According to r²SCAN+rVV10, a surface Ir atom (bonded to 9 Ir, and to Si of the adsorbate; 0.1 Å above the adsorbate-free surface's top heavy atom; one of 3 alike) beside reacted SiCl2 (split into ClSi (on Ir) and Cl (on Ir)) on adsorbate-free Ir(111) (adsorption density 0.98 nm⁻²) (remark: other products may be lower) has a d_min(Ir–Ir) of 2.64 angstrom, a longest Ir–Ir bond length of 2.86 angstrom and a d(Ir–Si_ads) of 2.32 angstrom.